Within DFT (LDA), HfNbN2 (P-6m2) is found to have a density of states within about 0.4 eV of the Fermi level of 0.348 states/eV per atom.
Within DFT-r2SCAN, Ta3ZrNb2N3 (Cm) is found to have a density of states within about 0.4 eV of the Fermi level of 0.317 states/eV per atom and an energy of mixing from TaNbN and TaZrN in the P31m structure of -11.12 meV/atom.
Within DFT-PBEsol, PdTeSe (P3m1) is found to have a density of states within about 0.4 eV of the Fermi level of 0.434 states/eV per atom and an energy of mixing from PdTe2 and PdSe2 in the P-3m1 structure of -4.897 meV/atom.
Within revTPSS, a neutral Ag-on-Li antisite (next to 4 Ag and 4 Li) in Li2AgIn (F-43m) (32-atom cell) is found to have a density of states within about 0.4 eV of the Fermi level of 0.327 states/eV per atom.
Within DFT-PBE, the point defect Sn_Hg in CsHg2 (Fd-3m) (25% Sn) (remark: doubtful) is found to have a density of states within about 0.4 eV of the Fermi level of 0.489 states/eV per atom.
Within DFT-PBEsol, the point defect Pb_Ge (site 1 of 3) in ordered Sn0.5Ge0.5 (P3m1) (1 in 12) is found to have a density of states within about 0.4 eV of the Fermi level of 0.162 states/eV per atom.
Within DFT-PBEsol, the point defect C_Ge (next to 1 Si and 3 Sn) in ordered Sn0.25Si0.25Ge0.5 (R3m) (25% C) is found to have a density of states within about 0.4 eV of the Fermi level of 0.117 states/eV per atom.
ordered Ga0.5Al0.5P0.5Sb0.5 (R3m) was studied in DFT-PBE, where its density of states within about 0.4 eV of the Fermi level equals 0.084 states/eV per atom.
Within DFT-PBE, ordered Ta0.25Nb0.75C (P-6m2) is found to have a density of states within about 0.4 eV of the Fermi level of 0.391 states/eV per atom.
The point defect As_Ge in CaPd2Ge2 (I4/mmm) (1 in 10) was studied in DFT (LDA), where its density of states within about 0.4 eV of the Fermi level equals 0.515 states/eV per atom.
Mo7RuN8 (P-3m1) was studied in DFT-PBEsol, where its density of states within about 0.4 eV of the Fermi level equals 0.486 states/eV per atom.
A neutral Nb-on-Ti antisite in TiNbCo4 (F-43m) (24-atom cell) was studied in DFT-PBEsol, where its density of states within about 0.4 eV of the Fermi level equals 1.440 states/eV per atom, its spin polarisation near the Fermi level equals -9.01 % and its largest spin moment on one atom equals 0.383 μB.